{"compound": "first-order saddle point along the gas-phase oxidative-addition pathway from Ru(CH2CHCHCH2)(CO)2 + CH3OH to RuH(CH2CHCHCH2)(CH3O)(CO)2", "system": "singlet pathway", "method": "ωB97X-D3(BJ)", "magnitude of the imaginary frequency [cm-1]": 1093, "total Hirshfeld charge on the first reactant's atoms [e]": 0.23}
{"compound": "transition state of the gas-phase reaction Ru(tmm)(CO)2 + HOSiH2OSiH2OH → RuH(OSiH2OSiH2OH)(tmm)(CO)2", "system": "triplet path; second reactant: a molecular model of a pair of neighbouring silanols; surface modeled: silica; tmm: trimethylenemethane", "method": "ωB97X-D3(BJ)", "magnitude of the imaginary frequency [cm-1]": 1032, "Ru-O distance (additional bond between the two reactants) [Å]": 2.22, "Ru-O Mayer bond order (additional bond between the two reactants)": 0.24, "total Hirshfeld charge on the first reactant's atoms [e]": 0.17, "net spin population on the first reactant's atoms": 1.53}
{"compound": "the transition state of the gas-phase abstraction MoH2(EtCp)2 + OH → MoH2(cyclo[C(CH2CH2)CHCHCHCH])(EtCp) + H2O", "system": "doublet path", "method": "ωB97X-D3(BJ)", "magnitude of the imaginary frequency [cm-1]": 717, "total Hirshfeld charge on the first reactant's atoms [e]": 0.10, "net spin population on the first reactant's atoms": 0.36}
{"compound": "the transition state of the gas-phase protolysis WO(NH2)3F + NH3 → WO(NH2)4 + HF", "system": "singlet path", "method": "ωB97X-D3(BJ)", "magnitude of the imaginary frequency [cm-1]": 72, "total Hirshfeld charge on the first reactant's atoms [e]": -0.03}
{"compound": "the transition state of the gas-phase protolysis W(CH3)5(NH2) + NH3 → W(CH3)4(NH2)2 + CH4", "system": "singlet path", "method": "ωB97X-D3(BJ)", "magnitude of the imaginary frequency [cm-1]": 1449, "W-H distance (additional bond between the two reactants) [Å]": 2.05, "W-H Mayer bond order (additional bond between the two reactants)": 0.15, "total Hirshfeld charge on the first reactant's atoms [e]": -0.02}
{"compound": "TS of the ligand exchange MoH(O)2Cl(g) + AlH3(g) → MoH2(O)2(g) + AlH2Cl(g)", "system": "S = 0 pathway, step 1 of 2", "method": "ωB97X-D3(BJ)", "magnitude of the imaginary frequency [cm-1]": 310, "Mo-Al distance (additional bond between the two reactants) [Å]": 2.76, "Mo-Al Mayer bond order (additional bond between the two reactants)": 0.24, "O-Al distance (additional bond between the two reactants) [Å]": 1.86, "O-Al Mayer bond order (additional bond between the two reactants)": 0.72, "total Hirshfeld charge on the first reactant's atoms [e]": -0.09}
{"compound": "the transition state of the gas-phase protolysis WH2(O)F2 + H2 → WH3(O)F + HF", "system": "singlet path", "method": "ωB97X-V", "magnitude of the imaginary frequency [cm-1]": 790, "W-H distance (additional bond between the two reactants) [Å]": 1.99, "W-H Mayer bond order (additional bond between the two reactants)": 0.22, "total Hirshfeld charge on the first reactant's atoms [e]": -0.09}
{"compound": "saddle point for the gas-phase Ta(OH)Cl4 + H2O → Ta(OH)2Cl3 + HCl protonolysis reaction", "system": "singlet pathway", "method": "ωB97X-D3(BJ)", "magnitude of the imaginary frequency [cm-1]": 466, "total Hirshfeld charge on the first reactant's atoms [e]": 0.00}
{"compound": "the transition state of the gas-phase protolysis Al(CH3CH(CH3)O)(CH3)2 + CH3C(O)OH → Al(CH3CH(CH3)O)(CH3C(O)O)(CH3) + CH4", "system": "singlet path", "method": "ωB97X-D3(BJ)", "magnitude of the imaginary frequency [cm-1]": 1003, "total Hirshfeld charge on the first reactant's atoms [e]": -0.06}
{"compound": "the transition state of the gas-phase ligand exchange Ni(Me-amd)2 + AlH3 → NiH(Me-amd) + AlH2(Me-amd)", "system": "singlet path, step 1 of 2; Me-amd: N,N'-dimethylacetamidinate", "method": "ωB97X-D3(BJ)", "remark": "spin-contaminated", "magnitude of the imaginary frequency [cm-1]": 62, "Ni-Al distance (additional bond between the two reactants) [Å]": 2.63, "Ni-Al Mayer bond order (additional bond between the two reactants)": 0.20, "total Hirshfeld charge on the first reactant's atoms [e]": 0.23, "magnitude of the net spin population on the first reactant's atoms": 0.05}
{"compound": "saddle point for the gas-phase MoO(NH2)2Cl2 + NH3 → MoO(NH2)3Cl + HCl protonolysis reaction", "system": "S = 0 pathway, step 2 of 2", "method": "ωB97X-D3(BJ)", "magnitude of the imaginary frequency [cm-1]": 342, "total Hirshfeld charge on the first reactant's atoms [e]": -0.05}
{"compound": "TS of the ligand exchange Co(CH2CHCH2)(CO)3(g) + TiCl4(g) → CoCl(CO)3(g) + Ti(CH2CHCH2)Cl3(g)", "system": "S = 0 pathway, step 2 of 2", "method": "ωB97X-D3(BJ)", "magnitude of the imaginary frequency [cm-1]": 38, "total Hirshfeld charge on the first reactant's atoms [e]": 0.29}
{"compound": "activated complex in the gas-phase protolytic reaction Ga(CH3)3 + (CH3)2NNH2 → Ga(CH3N(CH3)NH)(CH3)2 + CH4", "system": "singlet pathway", "method": "ωB97X-D3(BJ)", "magnitude of the imaginary frequency [cm-1]": 1544, "Ga-H distance (additional bond between the two reactants) [Å]": 1.86, "Ga-H Mayer bond order (additional bond between the two reactants)": 0.14, "total Hirshfeld charge on the first reactant's atoms [e]": 0.00}
{"compound": "TS of the ligand exchange MoO2Cl2(g) + SiF4(g) → MoO2ClF(g) + SiClF3(g)", "system": "singlet pathway", "method": "ωB97X-D3(BJ)", "magnitude of the imaginary frequency [cm-1]": 43, "total Hirshfeld charge on the first reactant's atoms [e]": 0.19}
{"compound": "transition state of the gas-phase protolysis WH2Cp2 + HBr → WHCp2Br + H2", "system": "singlet pathway", "method": "ωB97X-D3(BJ)", "magnitude of the imaginary frequency [cm-1]": 609, "W-H distance (additional bond between the two reactants) [Å]": 2.42, "W-H Mayer bond order (additional bond between the two reactants)": 0.16, "total Hirshfeld charge on the first reactant's atoms [e]": 0.54}
{"compound": "TS of the ligand exchange TiBr4(g) + GeH4(g) → TiHBr3(g) + GeH3Br(g)", "system": "singlet pathway", "method": "ωB97X-D3(BJ)", "magnitude of the imaginary frequency [cm-1]": 198, "Ti-Ge distance (additional bond between the two reactants) [Å]": 3.27, "Ti-Ge Mayer bond order (additional bond between the two reactants)": 0.18, "total Hirshfeld charge on the first reactant's atoms [e]": -0.08}
{"compound": "second transition state for breaking the Si-N bond between Si(NH2)3 and NHSiF3 by HF plus H3O⁺ in water, in a cluster model of silicon nitride", "system": "3 further explicit waters, etchant at 1 mol/L, its parts already together, associative path; at this point: 2 H transfers", "method": "B3LYP-D4/C-PCM", "magnitude of the imaginary frequency [cm-1]": 471}
{"compound": "the transition state of the gas-phase protolysis TaCl4F + HF → TaCl3F2 + HCl", "system": "singlet path", "method": "ωB97X-D3(BJ)", "magnitude of the imaginary frequency [cm-1]": 625, "total Hirshfeld charge on the first reactant's atoms [e]": 0.02}
{"compound": "transition state of the gas-phase reaction Ru(C2H5)Cp(CO)2 + Si(OH)(NH2)3 → Ru(OSi(NH2)3)Cp(CO)2 + C2H6", "system": "singlet path; second reactant: a molecular model of a silanol on nitride; surface modeled: silicon nitride", "method": "ωB97X-D3(BJ)", "remark": "another of the model's groups binds in the highest saddle, which may lie too low", "magnitude of the imaginary frequency [cm-1]": 1424, "Ru-N distance (additional bond between the two reactants) [Å]": 2.17, "Ru-N Mayer bond order (additional bond between the two reactants)": 0.42, "Ru-H Mayer bond order (additional bond between the two reactants)": 0.15, "total Hirshfeld charge on the first reactant's atoms [e]": 0.00}
{"compound": "transition state of the gas-phase ligand exchange MoCp2Cl2 + Si2H6 → MoHCp2Cl + SiH3SiH2Cl", "system": "singlet pathway", "method": "ωB97X-D3(BJ)", "magnitude of the imaginary frequency [cm-1]": 249, "total Hirshfeld charge on the first reactant's atoms [e]": 0.18}
{"compound": "saddle point for the gas-phase TaHF4 + H2 → TaH2F3 + HF protonolysis reaction", "system": "singlet pathway", "method": "ωB97X-D3(BJ)", "magnitude of the imaginary frequency [cm-1]": 319, "Ta-H distance (additional bond between the two reactants) [Å]": 2.13, "Ta-H Mayer bond order (additional bond between the two reactants)": 0.16, "total Hirshfeld charge on the first reactant's atoms [e]": -0.05}
{"compound": "TS of the ligand exchange Ir(CH3)3F3(g) + Al(CH3)3(g) → Ir(CH3)4F2(g) + Al(CH3)2F(g)", "system": "S = 1/2 pathway", "method": "ωB97X-D3(BJ)", "magnitude of the imaginary frequency [cm-1]": 66, "total Hirshfeld charge on the first reactant's atoms [e]": 0.28, "net spin population on the first reactant's atoms": 1.00}
{"compound": "the transition state of the gas-phase protolysis RuF5 + CH3CH2OH → Ru(CH3CH2O)F4 + HF", "system": "quartet path", "method": "ωB97X-D3(BJ)", "magnitude of the imaginary frequency [cm-1]": 390, "total Hirshfeld charge on the first reactant's atoms [e]": -0.11, "net spin population on the first reactant's atoms": 2.86}
{"compound": "transition state of the gas-phase protolysis Cu(P(CH3)3)Cp + N2H4 → Cu(P(CH3)3)(NH2NH) + CpH", "system": "singlet pathway", "method": "ωB97X-D3(BJ)", "magnitude of the imaginary frequency [cm-1]": 302, "total Hirshfeld charge on the first reactant's atoms [e]": 0.26}